With r²SCAN, we obtain for an O atom (bonded to 1 Ga and 3 Zn; 3.87 Å from the defect) at interstitial H (charge -1; as a hydroxyl; nearest metals In at 2.6 Å, Zn at 2.6 Å, Ga at 2.7 Å, In at 2.7 Å and In at 2.7 Å) in amorphous InGaZnO4 (remark: such values missed their lab check; a learned potential made the glass; metals trap two of the electrons, and in HSE06 such forms are almost never as stable as charge +1) a C_Q (e²qQ/h) of ¹⁷O of -2.20 MHz and an EFG asymmetry parameter η of 0.69.